First-principles data

TaCoSi [Pnma], (012) surface, no spin | DFT (r2SCAN) | work function φ 4.4 eV
MnFeCo [P21/m], (001) facet | DFT (r2SCAN) | work function φ 4.0 eV
Ni2IrGa3 [P-3m1], (10-13) facet, treated as non-magnetic | DFT (r2SCAN) | work function φ 4.8 eV
Ni5PtZn2 [P-4m2], (111) facet | DFT (r2SCAN) | work function φ 4.6 eV
Ni20Sn2GeB6 [Fm-3m], (110) surface, no spin | DFT (r2SCAN) | work function φ 4.9 eV
HfZr2 [Cmcm], (311) surface | DFT (r2SCAN) | work function φ 3.8 eV
KMoO3 [Cmcm], (010) facet | DFT (r2SCAN) | work function φ 1.8 eV
TiVMoN3 [P21/m], (10-2) facet | DFT (r2SCAN) | work function φ 3.5 eV
ordered Hf0.5Ti1.5N [Amm2], (010) facet | r²SCAN+rVV10 | work function φ 3.7 eV
Ir5Si4 [P4/m], (211) facet | DFT (r2SCAN) | work function φ 5.1 eV
YHfTaB6 [P-6m2], (11-21) facet | DFT (r2SCAN) | work function φ 3.8 eV
FeOsIrGe [F-43m], (110) facet | DFT (r2SCAN) | work function φ 4.9 eV
MgTa5N6 [P63/mmc], (10-10) facet | DFT (r2SCAN) | work function φ 4.4 eV
TcN [Pm-3m], (110) facet | DFT (r2SCAN) | work function φ 4.3 eV
HfGe2 [Pmmn], (001) facet | DFT (r2SCAN) | work function φ 5.2 eV
Ag3Zn4 [P63/m], (10-10) facet | DFT (r2SCAN) | work function φ 4.5 eV
Ta2B [P-3m1], (01-13) facet | DFT (r2SCAN) | work function φ 4.1 eV
TaV2C2 [R-3m], (0001) facet | DFT (r2SCAN) | work function φ 4.5 eV
Mg2Sn5Te8 [P-3m1], (0001) facet | DFT (r2SCAN) | work function φ 5.1 eV
SrThSbS [P4/nmm], (001) facet | r²SCAN+rVV10 | work function φ 1.6 eV
Sb4Te [R-3m], (0001) facet | r²SCAN+D4 | work function φ 4.1 eV
Cu7Ag [Pmmm], (111) surface | DFT (r2SCAN) | work function φ 4.5 eV
antiperovskite La3InN [Pm-3m], (111) surface | DFT (r2SCAN) | work function φ 3.2 eV
Sc2Ta3Ge4 [Pnma], (010) facet | DFT (r2SCAN) | work function φ 4.8 eV